crystal; symmetry; experimental value; theory; result
monoclinic Ba2B5O9Cl; Cc, #9; Ba2B5O9Cl (Pnn2): density 3.75 g/cm³ (Eu-doped); r2SCAN meta-GGA; "volumetric mass density 3.76 g/cm3; E_hull (compound itself excluded from the hull) 21 meV per atom; cohesive energy of the solid 6.49 eV atom⁻¹"
tetragonal BaCr2Se2 (barium chromium selenide); I4/mmm, #139; -; r2SCAN meta-GGA; "volumetric mass density 5.70 g/cm3; E_hull (compound itself excluded from the hull) 181 meV per atom; cohesive energy of the solid 3.88 eV atom⁻¹"
trigonal tin dioxide; P-3m1, #164; "SnO2 (P42/mnm): cohesive energy 1381.1 kJ/mol (atomisation enthalpy at 298 K); SnO2 (cassiterite, P42/mnm): density 6.99 g/cm³ (gem-quality mineral)"; r2SCAN+rVV10; "volumetric mass density 6.34 g/cm3; cohesive energy of the solid 4.77 eV atom⁻¹"
hexagonal Sc-Ni-Be compound Sc2Ni3Be7; P6/mmm, #191; -; r2SCAN meta-GGA; "volumetric mass density 4.10 g/cm3; E_hull (compound itself excluded from the hull) 88 meV per atom; cohesive energy of the solid 4.32 eV atom⁻¹; DOS at the Fermi level 0.45 per eV per atom"